With DFT-HSE06, we obtain for an O vacancy near the interface of SiO2 on Si3N4 (1.5 Å into the amorphous SiO2 from interface 1, at a site bonded to 2 Si) (remark: one site in one model; a metastable level; the carrier is trapped on other atoms nearby; not converged with the cell's size; this method missed its lab check) a defect level (+2/+1) above EV of a-Si3N4 of 1.07 eV, a separation between the amorphous Si3N4 conduction-band edge and the +2/+1 trap level, EC − Et of 3.37 eV, a defect level (+2/+1) above EV of a-SiO2 of 3.48 eV and a separation between the amorphous SiO2 conduction-band edge and the +2/+1 trap level, EC − Et of 3.99 eV.